At the HSEsol level, Ca2NbN3 in C2/c (remark: without LO-TO splitting) shows a maximum zone-center phonon frequency (no LO-TO splitting) of 789 cm-1.
At the HSE level, Ru3Pt2Ni in P4/mmm (+1.5% biaxial strain in the (100) plane, other dimensions held) (remark: without LO-TO splitting) shows a maximum zone-center phonon frequency (no LO-TO splitting) of 243 cm-1.
According to HISS, AsTaO4 in I41/a (remark: without LO-TO splitting) has a maximum zone-center phonon frequency (no LO-TO splitting) of 819 cm-1.
According to HSE, Ba2CaCl6 in P-62m (remark: without LO-TO splitting) has a maximum zone-center phonon frequency (no LO-TO splitting) of 231 cm-1.